DFT results

compound & symmetry & method & shear modulus G [GPa] & Young's modulus E [GPa] \\
\hline
cubic nickel platinum hydride Ni$_{3}$PtH & #221 & DFT-r2SCAN & 87 & 231 \\
TmBi2O4I & P4/mmm & DFT-PBE & 37 & 94 \\